Computed values

PBEsol gives WTeO6 (space group P4cc) a computed energy gap of 0.3 eV.

r²SCAN+rVV10 gives Hf4S5SeTe2 (space group P3m1) a computed energy gap of 0.0 eV.

r²SCAN+D3(BJ) predicts that CdS (space group P-6m2) has a formation energy of -0.6 eV per atom. Experiment gives CdS (greenockite, P63mc) a formation enthalpy of -161.9 kJ/mol, or -0.839 eV/atom (298.15 K).

PW91 gives B1 AlN (at 10 GPa) a Voigt–Reuss–Hill shear modulus of 253.8 GPa, a Young's modulus (Voigt–Reuss–Hill average) of 591.3 GPa and an enthalpy referenced to the hexagonal wurtzite (WZ) structure of 19.92 meV/atom. In the lab, AlN (P63mc) at ambient pressure shows a shear modulus of 127 GPa (ceramic). In the lab, AlN (hexagonal, P63mc) at ambient pressure shows a Young's modulus of 308 GPa (ceramic).

PBE gives InScNP (space group P3m1) (+0.75% biaxial strain in the (0001) plane) a minimum optical phonon frequency ω_min at the Γ point (imaginary modes negative) of 93.53 cm-1.

PET-OMat-S (machine-learned potential) gives B2NAs (space group R3m) a mean atomic volume of 10 Å³ per atom.

LAK gives V2SeTe (space group C2/m) a computed energy gap of 0.0 eV.

Stillinger-Weber (force field) predicts that Cd4Hg4S7Se (space group Pm) (-0.5% biaxial strain in the (001) plane) has a mean atomic volume of 25 Å³ per atom.

PBE predicts that La2V2O9 (space group C2/m) (at 7.5 GPa) (remark: doubtful: the gap is so narrow that the bands may be crossed or inverted) has a computed energy gap of 0.0 eV.

LDA gives a sheet of SnGeSb4Te8 (+2% biaxial strain in its plane) an E_vac − E_CBM of 4.7 eV.

PET-OMat-S (machine-learned potential) gives W6GaAl (space group Pm-3) a minimum optical phonon frequency ω_min at the Γ point (imaginary modes negative) of 106.1 cm-1.

LDA gives MgZnSe2 (space group P6_3mc) (+3.6% biaxial strain in the (0001) plane) a mean atomic volume of 25 Å³ per atom.

PBE gives Cs2SnBr3I3 (space group Fmm2) (+2.4% biaxial strain in the (100) plane) a strain energy of 1.448 meV/atom and a mean biaxial stress (tension positive) of 0.207 GPa.

r²SCAN gives In2TeS (space group Fmmm) (+2% biaxial strain in the (100) plane, other dimensions held) a computed minimum direct band gap of 0.300 eV.

PET-OMat-S (machine-learned potential) gives VMoN2 (space group P6_3/mmc) a mean atomic volume of 9 Å³ per atom.

PBEsol gives In2O3 (space group Pbcn) a computed minimum direct band gap of 0.919 eV. Experiment gives In2O3 (Ia-3) an optical gap of 3.75 eV (undoped).

PET-MAD-S 1.6 (machine-learned potential) gives GaSc2N3 (space group P3m1) a bulk modulus B of 127 GPa.

PBEsol predicts that CuSnF6 (space group R-3) (+2% uniaxial strain along [0001]) has a net spin moment of 0.1 Bohr magnetons per atom.

HSE06@PBE predicts that HfZrO4 (space group Pc) (-1% biaxial strain in the (001) plane) has a computed energy gap of 6.0 eV.

EAM (force field) predicts that PtPd2 (space group Cmcm) has a mean atomic volume of 15 Å³ per atom.

PW91 gives KNaZn2F6 (space group Fm-3m) (+3% uniaxial strain along [001], other dimensions held) a strain energy of 4.916 meV/atom and a σ_uniaxial (tensile > 0) of 3.660 GPa.

optB88-vdW gives a nanosheet of ZrS2 an E_vac − E_CBM of 5.6 eV.

PW91 predicts that rhombohedral BaTiO3 (space group R3m) (-3% uniaxial strain along [0001]) (remark: doubtful: the result may have an error that comes from the set-up or the analysis) has an electron band mass of 1.40 m₀. As measured, BaTiO3 (P4mm) has an electron mass of 6.5 m_e (n-type).

PBEsol gives Ni2AuAlSb2 (space group R3m) (-1.2% biaxial strain in the (0001) plane) a mean atomic volume of 17 Å³ per atom.

PBEsol predicts that Cu2InGaO4 (space group P-3m1) has a mean atomic volume of 12 Å³ per atom.

PBEsol gives Zn2Si2S3Te3 (space group C2/m) a density of states within about 0.2 eV of the Fermi energy of 0.270 states/eV per atom.

PBE gives niningerite (MgS) (+1% biaxial strain in the (001) plane) an orientationally averaged effective hole mass (harmonic average) of 0.522 m₀.

PBEsol gives La3FeAl2O9 (space group P4/mmm) (+1% biaxial strain in the (110) plane) (remark: doubtful) a largest atomic spin magnetic moment of 2.094 Bohr magnetons.

HSE06 gives a nanosheet of MnI2 a largest atomic spin magnetic moment of 4.510 Bohr magnetons.

CHGNet 0.3.0 (machine-learned potential) gives Sc4AlN5 (space group I4/mmm) (at 5 GPa) (remark: without LO-TO splitting) a highest-frequency Γ mode without LO–TO splitting of 675 cm-1.

r²SCAN+rVV10 predicts that BiRuO3 (space group R3c) has a density of states within about 0.2 eV of the Fermi energy of 0.637 states/eV per atom.

PBE predicts that t-ZrO2 (-3.6% biaxial strain in the (001) plane, other dimensions held) has a minimum optical phonon frequency ω_min at the Γ point (imaginary modes negative) of 151.7 cm-1.